First-principles data

## Al [Fm-3m]
r2SCAN+SOC results
remark: not checked against measurements
Fermi surface area (both spin channels included): 57.5 Å⁻²
⟨v$_{F}$⟩: 16.6 ×10⁵ m/s
DOS at E$_{F}$: 0.374 states/(eV atom)

## C14 ReBe$_{2}$
DFT-PBEsol results
remark: not checked against measurements
Fermi surface area (both spin channels included): 32.2 Å⁻²
⟨v$_{F}$⟩: 6.23 ×10⁵ m/s
DOS at E$_{F}$: 0.338 states/(eV atom)

## CsCl-type AuCd
DFT-HSE06 results
remark: not checked against measurements; the lattice has imaginary phonons at 295 K in one or more functionals
Fermi surface area (both spin channels included): 32.8 Å⁻²
⟨v$_{F}$⟩: 17.6 ×10⁵ m/s
DOS at E$_{F}$: 0.220 states/(eV atom)

## A15 Mo$_{3}$Ge
r2SCAN+SOC results
remark: not checked against measurements
Fermi surface area (both spin channels included): 32.0 Å⁻²
⟨v$_{F}$⟩: 6.40 ×10⁵ m/s
DOS at E$_{F}$: 0.477 states/(eV atom)

## L12 PdCu$_{3}$
DFT-PBEsol results
remark: not checked against measurements
Fermi surface area (both spin channels included): 38.0 Å⁻²
⟨v$_{F}$⟩: 8.03 ×10⁵ m/s
DOS at E$_{F}$: 0.406 states/(eV atom)

## TiPt8 [I4/mmm]
DFT-PBEsol results
remark: not checked against measurements
Fermi surface area (both spin channels included): 41.6 Å⁻²
⟨v$_{F}$⟩: 5.28 ×10⁵ m/s
DOS at E$_{F}$: 0.981 states/(eV atom)

## CaCu5-type SrCu5 [P6/mmm]
RPBE results
remark: not checked against measurements
Fermi surface area (both spin channels included): 26.9 Å⁻²
⟨v$_{F}$⟩: 7.50 ×10⁵ m/s
DOS at E$_{F}$: 0.446 states/(eV atom)

## hexagonal AlB$_{2}$ [P6/mmm, #191]
LAK results
remark: not checked against measurements
Fermi surface area (both spin channels included): 33.5 Å⁻²
⟨v$_{F}$⟩: 16.1 ×10⁵ m/s
DOS at E$_{F}$: 0.115 states/(eV atom)

## L10 PdCd
DFT-r2SCAN results
remark: not checked against measurements
Fermi surface area (both spin channels included): 25.9 Å⁻²
⟨v$_{F}$⟩: 12.4 ×10⁵ m/s
DOS at E$_{F}$: 0.233 states/(eV atom)

## C40 TaSi$_{2}$ [P6$_{2}$22, #180]
TASK results
remark: not checked against measurements
Fermi surface area (both spin channels included): 15.6 Å⁻²
⟨v$_{F}$⟩: 5.83 ×10⁵ m/s
DOS at E$_{F}$: 0.282 states/(eV atom)

## Li2PdIn [F-43m]
DFT-HSE06 results
remark: not checked against measurements
Fermi surface area (both spin channels included): 34.2 Å⁻²
⟨v$_{F}$⟩: 11.2 ×10⁵ m/s
DOS at E$_{F}$: 0.318 states/(eV atom)

## CsCl-type PdBe
LAK results
remark: not checked against measurements; the lattice has imaginary phonons at 295 K in one or more functionals
Fermi surface area (both spin channels included): 38.2 Å⁻²
⟨v$_{F}$⟩: 8.73 ×10⁵ m/s
DOS at E$_{F}$: 0.515 states/(eV atom)